Relaxed structures from a DFT study of CH3CH(CH3)NH adsorbed on Ni/Si-terminated NiSi(010) (axes b < a < c)

They can include metastable forms and reference structures, such as a clean host or a free molecule. Learned potentials proposed many of the starting structures, and made any amorphous part.

A slab (C3H8NNi40Si40), relaxed in rev-vdW-DF2 with the first 32 atoms held:
92
Lattice="11.2008 0 0 -5.6004 10.3126 0 0 0 25" pbc="T T F"
Ni 1.742 0.04 6
Ni 7.342 0.04 6
Si -0.473 0.931 6
Si 5.128 0.931 6
Ni 1.058 2.618 6
Ni 6.659 2.618 6
Si 3.273 3.509 6
Si 8.873 3.509 6
Ni 1.742 5.196 6
Ni 7.343 5.196 6
Si -0.473 6.087 6
Si 5.128 6.087 6
Ni 1.058 7.774 6
Ni 6.659 7.774 6
Si -2.328 8.666 6
Si 3.273 8.666 6
Si 2.328 1.647 7.682
Si 7.928 1.647 7.682
Ni -1.058 2.538 7.682
Ni 4.542 2.538 7.682
Si 0.473 4.225 7.682
Si 6.073 4.225 7.682
Ni -1.742 5.117 7.682
Ni 3.858 5.117 7.682
Si -3.273 6.803 7.682
Si 2.328 6.803 7.682
Ni -1.058 7.695 7.682
Ni 4.542 7.695 7.682
Si 0.473 9.382 7.682
Si 6.073 9.382 7.682
Ni -1.742 10.273 7.682
Ni 3.858 10.273 7.682
Si 5.144 0.923 9.347
Ni 1.056 2.629 9.349
Si 3.248 3.523 9.328
Si 8.857 3.544 9.328
Ni 1.734 5.222 9.342
Si 5.143 6.115 9.329
Ni 1.043 7.784 9.348
Ni 1.742 0.031 9.382
Ni 7.347 0.041 9.37
Si -0.46 0.911 9.357
Ni 6.668 2.629 9.377
Ni 7.353 5.218 9.367
Si -0.5 6.096 9.386
Ni 6.666 7.785 9.357
Si -2.329 8.648 9.364
Si 3.275 8.683 9.365
Ni -1.05 2.575 10.933
Si 2.391 1.65 10.994
Si 7.967 1.629 11.028
Ni 4.536 2.538 10.96
Si 0.477 4.253 11.027
Si 6.026 4.262 11.003
Ni 3.862 5.152 10.961
Si 2.323 6.82 11.025
Ni 4.516 7.694 11.034
Si 0.443 9.342 11.038
Ni -1.749 10.249 11.024
Ni -1.709 5.107 11.14
Si -3.287 6.777 11.086
Ni -1.107 7.68 11.091
Si 6.064 9.348 11.057
Ni 3.91 10.294 11.113
Ni 7.322 0.061 12.547
Ni 6.595 2.643 12.471
Ni 1.198 2.713 12.498
Ni 1.667 0.145 12.571
Si 5.187 0.893 12.643
Ni 1.789 5.231 12.569
Ni 7.309 5.169 12.597
Ni 1.076 7.809 12.603
Ni 6.614 7.781 12.61
Si -0.46 1.164 12.681
Si 8.751 3.373 12.662
Si 3.334 3.546 12.673
Si 5.166 6.01 12.698
Si -0.343 6.072 12.723
Si 3.19 8.645 12.671
Si -2.49 8.689 12.693
N 9.714 2.29 13.963
H -0.739 2.893 14.354
H 8.125 1.123 14.64
C 8.951 1.694 15.113
H 4.629 10.245 15.235
H 7.706 3.457 15.408
C 9.847 0.736 15.886
C 8.366 2.794 15.988
H -0.491 1.264 16.322
H 9.167 3.404 16.438
H 9.28 0.268 16.703
H 7.774 2.353 16.803

A slab (C3H8NNi40Si40), relaxed in rev-vdW-DF2 with the first 32 atoms held:
92
Lattice="11.2008 0 0 -5.6004 10.3126 0 0 0 25" pbc="T T F"
Ni 1.742 0.04 6
Ni 7.342 0.04 6
Si -0.473 0.931 6
Si 5.128 0.931 6
Ni 1.058 2.618 6
Ni 6.659 2.618 6
Si 3.273 3.509 6
Si 8.873 3.509 6
Ni 1.742 5.196 6
Ni 7.343 5.196 6
Si -0.473 6.087 6
Si 5.128 6.087 6
Ni 1.058 7.774 6
Ni 6.659 7.774 6
Si -2.328 8.666 6
Si 3.273 8.666 6
Si 2.328 1.647 7.682
Si 7.928 1.647 7.682
Ni -1.058 2.538 7.682
Ni 4.542 2.538 7.682
Si 0.473 4.225 7.682
Si 6.073 4.225 7.682
Ni -1.742 5.117 7.682
Ni 3.858 5.117 7.682
Si -3.273 6.803 7.682
Si 2.328 6.803 7.682
Ni -1.058 7.695 7.682
Ni 4.542 7.695 7.682
Si 0.473 9.382 7.682
Si 6.073 9.382 7.682
Ni -1.742 10.273 7.682
Ni 3.858 10.273 7.682
Si -0.456 0.923 9.347
Ni 6.656 2.629 9.349
Si 3.258 3.544 9.329
Si 8.848 3.523 9.327
Ni 7.335 5.221 9.342
Si -0.457 6.114 9.329
Ni 6.643 7.783 9.348
Ni 1.747 0.04 9.37
Ni 7.342 0.031 9.383
Si 5.14 0.912 9.357
Ni 1.068 2.629 9.377
Ni 1.753 5.218 9.367
Si 5.1 6.096 9.386
Ni 1.066 7.785 9.357
Si 3.271 8.648 9.364
Si -2.325 8.683 9.365
Ni 4.55 2.575 10.934
Si 2.367 1.629 11.028
Si 7.991 1.65 10.994
Ni -1.064 2.538 10.959
Si 0.426 4.262 11.003
Si 6.078 4.253 11.027
Ni -1.737 5.152 10.961
Si -3.278 6.819 11.025
Ni -1.084 7.694 11.034
Si 6.043 9.342 11.038
Ni 3.851 10.249 11.024
Ni 3.892 5.107 11.14
Si 2.314 6.776 11.086
Ni 4.493 7.68 11.091
Si 0.464 9.348 11.057
Ni -1.69 10.294 11.113
Ni 1.721 0.061 12.546
Ni 0.994 2.642 12.471
Ni 6.799 2.714 12.499
Ni 7.268 0.145 12.571
Si -0.414 0.892 12.642
Ni 1.709 5.168 12.598
Ni 7.39 5.231 12.569
Ni 1.014 7.781 12.61
Ni 6.677 7.809 12.603
Si 5.142 1.164 12.68
Si 3.151 3.37 12.664
Si 8.935 3.546 12.674
Si -0.434 6.01 12.698
Si 5.258 6.071 12.723
Si -2.411 8.644 12.669
Si 3.11 8.689 12.693
N 4.111 2.28 13.964
H 4.855 2.883 14.364
H 2.528 1.096 14.622
C 3.346 1.671 15.105
H -0.96 10.232 15.223
H 2.081 3.419 15.405
C 4.245 0.714 15.877
C 2.744 2.758 15.985
H 5.1 1.247 16.324
H 3.535 3.373 16.445
H 3.676 0.234 16.686
H 2.152 2.304 16.793

A slab (C3H8NNi40Si40), relaxed in rev-vdW-DF2 with the first 32 atoms held:
92
Lattice="11.2008 0 0 -5.6004 10.3126 0 0 0 25" pbc="T T F"
Ni 1.742 0.04 6
Ni 7.342 0.04 6
Si -0.473 0.931 6
Si 5.128 0.931 6
Ni 1.058 2.618 6
Ni 6.659 2.618 6
Si 3.273 3.509 6
Si 8.873 3.509 6
Ni 1.742 5.196 6
Ni 7.343 5.196 6
Si -0.473 6.087 6
Si 5.128 6.087 6
Ni 1.058 7.774 6
Ni 6.659 7.774 6
Si -2.328 8.666 6
Si 3.273 8.666 6
Si 2.328 1.647 7.682
Si 7.928 1.647 7.682
Ni -1.058 2.538 7.682
Ni 4.542 2.538 7.682
Si 0.473 4.225 7.682
Si 6.073 4.225 7.682
Ni -1.742 5.117 7.682
Ni 3.858 5.117 7.682
Si -3.273 6.803 7.682
Si 2.328 6.803 7.682
Ni -1.058 7.695 7.682
Ni 4.542 7.695 7.682
Si 0.473 9.382 7.682
Si 6.073 9.382 7.682
Ni -1.742 10.273 7.682
Ni 3.858 10.273 7.682
Ni 1.762 0.043 9.346
Si 3.26 3.499 9.347
Ni 7.348 5.204 9.348
Si -0.458 6.124 9.329
Si 5.158 6.102 9.323
Ni 6.672 7.803 9.342
Si 3.255 8.693 9.325
Ni 7.336 0.048 9.36
Si -0.473 0.949 9.364
Si 5.133 0.917 9.364
Ni 1.057 2.623 9.37
Ni 6.663 2.618 9.389
Si 8.863 3.492 9.354
Ni 1.735 5.203 9.372
Ni 1.047 7.799 9.368
Si -2.293 8.669 9.392
Ni -1.745 5.152 10.938
Ni 4.532 7.726 10.947
Si 2.363 1.608 11.034
Ni 4.553 2.518 11.029
Si 0.441 4.211 11.028
Si 6.01 4.239 11.004
Ni 3.863 5.121 10.951
Si -3.285 6.822 11.032
Si 2.369 6.834 11.004
Si 6.066 9.405 11.017
Ni 3.881 10.274 11.034
Si 7.941 1.615 11.063
Ni -1.106 2.561 11.099
Si 0.487 9.346 11.088
Ni -1.69 10.26 11.088
Ni -1.097 7.676 11.159
Ni 1.081 2.634 12.535
Ni 1.807 5.218 12.489
Ni 7.2 5.294 12.52
Ni 7.389 0.039 12.611
Ni 1.708 0.08 12.597
Ni 6.738 2.728 12.573
Si 3.209 3.468 12.648
Ni 1.093 7.739 12.602
Ni 6.593 7.819 12.556
Si -0.407 0.925 12.681
Si 5.297 0.958 12.677
Si 8.864 3.743 12.68
Si -0.355 5.94 12.673
Si 5.053 6.129 12.668
Si 3.238 8.577 12.697
Si -2.481 8.659 12.71
N -1.239 4.759 13.978
H -0.477 4.192 14.385
H -2.898 5.868 14.604
C -2.038 5.365 15.097
H -0.875 7.213 15.193
H 8.043 3.528 15.454
C -1.218 6.402 15.855
C 8.642 4.263 16.012
H -0.333 5.938 16.319
H -1.723 3.736 16.5
H -1.828 6.852 16.652
H 8.005 4.695 16.798

A slab (C3H8NNi40Si40), relaxed in rev-vdW-DF2 with the first 32 atoms held:
92
Lattice="11.2008 0 0 -5.6004 10.3126 0 0 0 25" pbc="T T F"
Ni 1.742 0.04 6
Ni 7.342 0.04 6
Si -0.473 0.931 6
Si 5.128 0.931 6
Ni 1.058 2.618 6
Ni 6.659 2.618 6
Si 3.273 3.509 6
Si 8.873 3.509 6
Ni 1.742 5.196 6
Ni 7.343 5.196 6
Si -0.473 6.087 6
Si 5.128 6.087 6
Ni 1.058 7.774 6
Ni 6.659 7.774 6
Si -2.328 8.666 6
Si 3.273 8.666 6
Si 2.328 1.647 7.682
Si 7.928 1.647 7.682
Ni -1.058 2.538 7.682
Ni 4.542 2.538 7.682
Si 0.473 4.225 7.682
Si 6.073 4.225 7.682
Ni -1.742 5.117 7.682
Ni 3.858 5.117 7.682
Si -3.273 6.803 7.682
Si 2.328 6.803 7.682
Ni -1.058 7.695 7.682
Ni 4.542 7.695 7.682
Si 0.473 9.382 7.682
Si 6.073 9.382 7.682
Ni -1.742 10.273 7.682
Ni 3.858 10.273 7.682
Ni 1.762 0.043 9.346
Si 3.26 3.499 9.347
Ni 7.348 5.204 9.348
Si -0.458 6.124 9.329
Si 5.158 6.102 9.323
Ni 6.673 7.802 9.342
Si 3.255 8.693 9.326
Ni 7.336 0.048 9.361
Si -0.473 0.949 9.364
Si 5.134 0.916 9.364
Ni 1.057 2.623 9.371
Ni 6.664 2.618 9.389
Si 8.863 3.492 9.354
Ni 1.735 5.203 9.372
Ni 1.047 7.798 9.367
Si -2.293 8.668 9.392
Ni -1.744 5.152 10.938
Ni 4.532 7.726 10.947
Si 2.364 1.606 11.034
Ni 4.554 2.517 11.029
Si 0.442 4.21 11.027
Si 6.011 4.24 11.004
Ni 3.864 5.121 10.951
Si -3.285 6.822 11.033
Si 2.369 6.834 11.004
Si 6.067 9.404 11.018
Ni 3.882 10.274 11.035
Si 7.942 1.615 11.064
Ni -1.106 2.561 11.099
Si 0.488 9.345 11.088
Ni -1.69 10.259 11.088
Ni -1.097 7.675 11.159
Ni 1.083 2.633 12.533
Ni 1.809 5.218 12.488
Ni 7.2 5.294 12.521
Ni 7.389 0.038 12.611
Ni 1.71 0.078 12.596
Ni 6.737 2.727 12.573
Si 3.21 3.468 12.647
Ni 1.093 7.738 12.603
Ni 6.594 7.818 12.558
Si -0.405 0.925 12.68
Si 5.297 0.957 12.677
Si 8.863 3.743 12.68
Si -0.354 5.938 12.673
Si 5.053 6.129 12.669
Si 3.239 8.576 12.697
Si -2.48 8.657 12.713
N -1.231 4.746 13.975
H -0.464 4.171 14.363
H -2.872 5.857 14.645
C -2.008 5.34 15.116
H -0.827 7.175 15.222
H 8.064 3.505 15.462
C -1.165 6.357 15.876
C 8.68 4.226 16.022
H -0.275 5.877 16.315
H -1.679 3.684 16.484
H -1.756 6.798 16.692
H 8.063 4.649 16.827

A slab (C3H8NNi40Si40), relaxed in rev-vdW-DF2 with the first 32 atoms held:
92
Lattice="11.2008 0 0 -5.6004 10.3126 0 0 0 25" pbc="T T F"
Ni 1.742 0.04 6
Ni 7.342 0.04 6
Si -0.473 0.931 6
Si 5.128 0.931 6
Ni 1.058 2.618 6
Ni 6.659 2.618 6
Si 3.273 3.509 6
Si 8.873 3.509 6
Ni 1.742 5.196 6
Ni 7.343 5.196 6
Si -0.473 6.087 6
Si 5.128 6.087 6
Ni 1.058 7.774 6
Ni 6.659 7.774 6
Si -2.328 8.666 6
Si 3.273 8.666 6
Si 2.328 1.647 7.682
Si 7.928 1.647 7.682
Ni -1.058 2.538 7.682
Ni 4.542 2.538 7.682
Si 0.473 4.225 7.682
Si 6.073 4.225 7.682
Ni -1.742 5.117 7.682
Ni 3.858 5.117 7.682
Si -3.273 6.803 7.682
Si 2.328 6.803 7.682
Ni -1.058 7.695 7.682
Ni 4.542 7.695 7.682
Si 0.473 9.382 7.682
Si 6.073 9.382 7.682
Ni -1.742 10.273 7.682
Ni 3.858 10.273 7.682
Ni 1.747 0.044 9.345
Si 5.155 0.936 9.341
Si 3.244 3.518 9.331
Si 5.141 6.107 9.334
Ni 1.044 7.779 9.343
Si -2.333 8.663 9.343
Si 3.258 8.679 9.344
Ni 7.354 0.056 9.363
Si -0.471 0.946 9.36
Ni 1.047 2.631 9.364
Ni 6.679 2.635 9.389
Si 8.892 3.524 9.373
Ni 1.728 5.207 9.358
Ni 7.357 5.201 9.366
Si -0.485 6.073 9.377
Ni 6.664 7.789 9.351
Si 2.365 1.63 11.013
Ni 4.519 2.542 10.977
Si 6.006 4.259 11.001
Ni 3.845 5.144 10.974
Si -3.25 6.792 11.039
Si 2.32 6.823 11.03
Ni -1.065 7.691 11.021
Ni 4.515 7.713 11.002
Si 0.471 9.362 11.027
Si 6.08 9.366 11.031
Ni -1.719 10.259 10.994
Ni 3.887 10.285 11.047
Si 7.962 1.648 11.07
Ni -1.077 2.554 11.078
Si 0.477 4.218 11.067
Ni -1.715 5.098 11.136
Ni 6.596 2.678 12.49
Ni 7.254 5.25 12.545
Ni 1.789 0.049 12.566
Ni 7.325 0.07 12.571
Si -0.311 0.912 12.617
Si 5.191 0.909 12.624
Ni 1.133 2.639 12.555
Ni 1.776 5.243 12.586
Ni 1.081 7.83 12.603
Ni 6.652 7.788 12.563
Si 3.244 3.501 12.654
Si -0.355 6.109 12.679
Si 5.12 6.092 12.672
Si -2.396 8.61 12.681
Si 3.213 8.654 12.677
Si 8.73 3.509 12.782
H -0.783 3.241 14.42
N 9.398 3.286 14.363
H 6.684 2.87 14.998
H 8.335 0.916 15.314
H 7.194 4.527 15.423
C 8.757 3.019 15.661
C 7.301 3.466 15.696
H 9.944 1.22 16.017
C 8.891 1.538 16.034
H -1.892 3.618 16.411
H 6.89 3.319 16.705
H 8.489 1.349 17.041
